Calculated properties

Q: What does PBEsol0 give for Sc<sub>2</sub>GaIn<sub>3</sub>N<sub>6</sub> [C2/m] (remark: doubtful: it includes the strain energy of another functional's geometry)?
A: The energy of mixing ΔE<sub>mix</sub> (reference states: ScInN<sub>2</sub> and GaInN<sub>2</sub>, both in space group R-3m) is 12.26 meV/atom.